{"formula": "In3Ga5P2As6", "sg": "C2", "case": "neutral Ga vacancy (site 1 of 4), 32-atom supercell, elemental reference states", "xc": "DFT (PBEsol)", "formation energy [eV]": 3.39}
{"formula": "Ba5Ga2Al3Sn", "sg": "P-6m2", "case": "neutral antisite Ga on the Sn sublattice, 44-atom supercell, elemental reference states", "xc": "PET-MAD-S 1.6 (machine-learned potential)", "formation energy [eV]": 1.40}
{"formula": "Ca2NbN3", "sg": "Cmc21", "case": "neutral Ca vacancy, 36-atom supercell, elemental reference states", "xc": "r2SCAN meta-GGA", "formation energy [eV]": 7.02}
{"formula": "W8Mo", "sg": "I4/mmm", "case": "neutral W vacancy (next to 2 Mo and 6 W), supercell of 27 atoms, under tungsten-rich conditions", "xc": "HSE06 hybrid DFT", "remark": "doubtful: it includes the strain energy of another functional's geometry", "formation energy [eV]": 4.30}
{"formula": "BiSb2Te4", "sg": "R-3m", "case": "neutral Bi vacancy, 28-atom supercell, elemental reference states", "xc": "HSE06+D3(BJ)", "remark": "doubtful: it includes the strain energy of another functional's geometry", "formation energy [eV]": -0.37}
{"formula": "Ga5AlN4As2", "sg": "Cm", "case": "neutral As vacancy (next to 2 Al and 2 Ga), 36-atom cell, from the pure elements", "xc": "r2SCAN+rVV10", "formation energy [eV]": 0.63}
{"formula": "Ru3CoNiAl5", "sg": "P4mm", "case": "neutral Ru vacancy (next to 8 Al, 1 Co and 5 Ru), 40-atom supercell, elemental reference states", "xc": "PET-OMAD-S (machine-learned potential)", "formation energy [eV]": 1.38}
{"formula": "Ga3Al3N5P", "sg": "Cm", "case": "neutral Al vacancy (next to 4 N), 36-atom supercell, elemental reference states", "xc": "r2SCAN meta-GGA", "formation energy [eV]": 7.54}
{"formula": "La2Au3GaAl4", "sg": "P-4m2", "case": "neutral La vacancy, 30-atom cell, from the pure elements", "xc": "HSE06 hybrid DFT", "remark": "doubtful: it includes the strain energy of another functional's geometry", "formation energy [eV]": 4.61}
{"formula": "SnGe11", "sg": "R3", "case": "neutral Ge vacancy (site 4 of 7), supercell of 48 atoms, under tin-rich conditions", "xc": "DFT (PBEsol)", "formation energy [eV]": 1.91}
{"formula": "MgO8Cl2", "sg": "P21/c", "case": "neutral O vacancy (site 4 of 4), 44-atom supercell, elemental reference states", "xc": "MS0", "remark": "doubtful: it includes the strain energy of another functional's geometry", "formation energy [eV]": 0.70}
{"formula": "RbLi2YCl6", "sg": "R-3", "case": "neutral Y self-interstitial, 40-atom supercell, elemental reference states", "xc": "optPBE-vdW", "remark": "doubtful: it includes the strain energy of another functional's geometry", "formation energy [eV]": 2.15}
{"formula": "Y6ScAlN8", "sg": "P2/m", "case": "neutral antisite Sc on the Y sublattice (site 1 of 4), 32-atom supercell, elemental reference states", "xc": "r2SCAN+D3(BJ)-ATM", "formation energy [eV]": -0.37}
{"formula": "TiCrCo2", "sg": "P4/mmm", "case": "neutral Co-on-Ti antisite, 32-atom cell, from the pure elements", "xc": "DFT (PBEsol)", "formation energy [eV]": 1.62}
{"formula": "MgCdZn2O4", "sg": "I-42m", "case": "neutral antisite Mg on the Zn sublattice, 32-atom supercell, elemental reference states", "xc": "SCAN", "remark": "doubtful: it includes the strain energy of another functional's geometry", "formation energy [eV]": -2.61}
{"formula": "Cs2SnBr4I2", "sg": "I4/mmm", "case": "neutral Br vacancy, 36-atom supercell, elemental reference states", "xc": "HSE06 hybrid DFT", "remark": "doubtful: it includes the strain energy of another functional's geometry", "formation energy [eV]": 1.64}